First-principles data

hafnium(IV) oxide (HfO₂) (space group Pca2₁), (100) facet, t_film = 7.9 Å | DFT-LDA (remark: doubtful: it includes the strain energy of another functional's geometry) | surface energy 1.82 J/m²
W (space group Im-3m), (111) surface, 4.6 Å film | optB86b-vdW (remark: doubtful: it includes the strain energy of another functional's geometry) | surface energy 3.91 J/m²; vs lab value: W (Im-3m): mean surface energy = 2.8 J/m² (crystal-vapor)